First-principles data

| compound | case | theory | remark | Eb(solute–V_Mo), neighbouring pair, positive for attraction [eV] | hopping barrier to a neighbouring vacant Mo site [eV] | difference in vacancy-mediated diffusion activation energy from Mo self-diffusion, taken as barrier difference less vacancy binding energy [eV] |
|---|---|---|---|---|---|---|
| V on Mo's site in amorphous Mo2C | mean over sites | PBEsol on r2SCAN geometries | not checked against measurements; a learned potential made the glass; sites were chosen for an easy hop of the host's atom | -0.13 | 0.69 | 0.02 |